Calculated properties

Formula & Space group & Case & Theory & Result \\
\hline
cadmium(II) iodide (CdI$_{2}$) & - & free-standing 2D crystal & HSE06 & calculated largest energy gap near the Fermi level 3.470 eV; calculated E$_{LUMO}$ − E$_{HOMO}$ 3.470 eV \\
RbKPb2I6 & R3 & S substituting for I (site 1 of 2), 1 in 18 & PBEsol & ΔE$_{sub}$ 1.94 eV \\